Ac2InS6Sc [P21/c, no. 14] / r2SCAN / formation energy -2.04 eV/atom
As4Ba4Ge [P42/nmc, no. 137] / r2SCAN+rVV10 / nearest neighbours (Ge–As) 2.49 Å / nearest neighbours (Ba–Ge) 3.30 Å